HfPdSi (space group Pnma) by DFT (r2SCAN) => theoretical electronic band gap 0.0 eV